DFT results

## AlHI* dissociation to AlI* + H* at the (111) surface of copper
RPBE//rev-vdW-DF2 results
remark: an adsorbate has partly split; the top lies below the separated reactants or products
E_a from the adsorbed reactant: -0.03 eV

## surface dissociation step CH₂C(NH)NH₂* + * → CH₂C(N)NH₂* + H* on Ni/Si-terminated NiSi(111)
rev-vdW-DF2 results
remark: not checked against measurements
ΔE of reaction with adsorbates at infinite separation: -0.49 eV

## bare Mo(110), inhibitor layer of benzaldehyde (bound by benzaldehyde → C7H5O* + ½ H2), 1.54 nm² cell
optB88-vdW//r²SCAN+rVV10 results
remark: r2SCAN+rVV10 missed its lab check on layers' densities and losses
saturation coverage, until sites run out or further molecules gain over 2.0 eV less than the first: 2.6 molecules per nm²

## wurtzite Al0.75Sc0.25N with Gd on 4.17% of the cation sites, stress-free, one quasi-random Al34Sc12Gd2N48 cell
DFT (PBEsol) results
remark: the same calculation in HSE06 missed its lab check; 4f levels left out
calculated energy band gap (counting any defect levels): 3.3 eV

## HfZrO4 in Pc, N on O's site, polar orthorhombic phase, Hf and Zr in alternate (001) planes, charge -1, on the O site with 2 Hf at 2.12 to 2.24 Å and 2 Zr at 2.15 to 2.26 Å
r2SCAN meta-GGA results
remark: such values missed their lab check
initial-state O 1s core-level binding energy shift relative to the pristine crystal, averaged over 2 atoms at 2.6 Å from the defect center (lower value of 2 inequivalent site types at that distance): -0.20 eV
initial-state O 1s core-level binding energy shift relative to the pristine crystal for an atom 2.6 Å from the defect center (higher value of 2 inequivalent site types at that distance): -0.16 eV
mean initial-state O 1s binding energy shift of 2 atoms at 2.7 Å from the defect centre, relative to the pristine crystal: -0.17 eV
initial-state O 1s core-level shift ΔE_B with respect to the perfect crystal for the atom at 2.8 Å from the defect centre: -0.19 eV
initial-state O 1s core-level shift ΔE_B with respect to the perfect crystal for the atom at 2.9 Å from the defect centre: -0.20 eV
initial-state O 1s core-level shift ΔE_B with respect to the perfect crystal for the atom at 3.2 Å from the defect centre: -0.16 eV

## amorphous InGaZnO4 of low density (5.53 g/cm³), Zn atom (neighbours O at 1.87, 1.94, 1.95 and 2.06 Å; nearest metal Ga at 2.87 Å; 3.35 Å from the defect) at interstitial H (charge 0; as H on metal; nearest metals Zn at 1.8 Å, Zn at 1.8 Å, Zn at 2.5 Å, Zn at 2.6 Å and Ga at 2.8 Å)
r2SCAN meta-GGA results
remark: a learned potential made the glass; the structure isn't a minimum in HSE06; the isotropic part lacks core polarization; this form is never the stable one in HSE06
contact hyperfine coupling to the Zn-67 nucleus: -6.3 MHz
principal ⁶⁷Zn HFCC (smallest in magnitude): -3.9 MHz
intermediate-magnitude principal value of the ⁶⁷Zn hyperfine tensor: -7.0 MHz
largest-magnitude principal component of the zinc-67 hyperfine interaction: -8.0 MHz

## bare Ru(0001) surface, reaction Ru(C6H6)(chd) → Ru(chd)* + C6H6* (Ru(C6H6)(chd) = (benzene)(1,3-cyclohexadiene)ruthenium) at a full inhibitor layer of butanethiol (bound by BuSH → C4H9S* + ½ H2; 5.7 per nm²), less one molecule per cell,, 1.57 nm² cell, gas at 10 Pa
transition-state theory on rev-vdW-DF2//r²SCAN+rVV10 results
remark: not checked against measurements; a structure isn't fully relaxed; an upper limit; from a constrained structure, not a true saddle; the true top may be higher; with estimated vibrations
log10 of the first-order rate constant for reaction of the adsorbed species, in s⁻¹, at 250 °C: -7.8

## Al(C₂H₅)I₂* → Al(C₂H₅)I* + I* step on the Al-terminated γ-TiAl(110) slab
harmonic transition-state theory on RPBE//rev-vdW-DF2 results
log₁₀ of the forward rate constant k_f (s⁻¹) at 200 °C: 11.8
log₁₀ of the forward rate constant k_f (s⁻¹) at 300 °C: 11.8
log₁₀ of the forward rate constant k_f (s⁻¹) at 400 °C: 11.9
log10(k_rev/s⁻¹) at 300 °C, per site at unit coverages: 11.0
log10 of the reactive sticking probability at 300 °C: 0.0

## amorphous SiO2 with 4.1 OH per nm², H2 adsorbed on a full inhibitor layer of (dimethylamino)trimethylsilane (bound by SiMe3(NMe2) + H* → SiC3H9* + C2H7N; 2.8 per nm²), 1.45 nm² cell
rev-vdW-DF2//r²SCAN+rVV10 results
remark: r2SCAN+rVV10 missed its lab check on layers' densities and losses; one patch of a glass that a learned potential made; the slab has a lower form
adsorption energy of the intact molecule, negative when bound: -0.03 eV

## gaseous VOCl2
ωB97X-D3(BJ) results
μ: 0.05 D

## Si(100)-(2×1):H with one H on each dimer atom, etch step H2O2(g) → H2O (near the surface, with no covalent bond to it) + O (on its neighbour Si and a further Si), with the surface's Si-Si parted (the first reaction of H2O2 near the Si-Si back bond of (*Ge)(*Si)(*SiH)SiH; Ge in place of one of the site's Si neighbours), 1.18 nm² cell
HSE06-D3(BJ)//r²SCAN+rVV10 results
remark: r2SCAN+rVV10 missed its lab check on barriers; another bond may react more easily
E_a from the adsorbed state: 1.18 eV
energy of the transition state relative to the isolated reactants: 0.93 eV
activation barrier in the reverse direction: 5.71 eV
max_(i<j) (E_j − E_i) along the reaction path: 1.18 eV

## orthorhombic TiSi₂ in Cmcm, orthorhombic, interstitial Si (Siᵢ), in an open site, not as a dumbbell, lowest such form found
RPBE + dilute-defect thermodynamics results
remark: not checked against measurements
apparent activation energy of defect formation at 300 °C in the perfectly stoichiometric compound: 4.03 eV
apparent defect formation energy at 300 °C, 0.2 at.% excess Si: 3.63 eV
apparent defect formation energy at 300 °C, 0.2 at.% excess Ti: 4.80 eV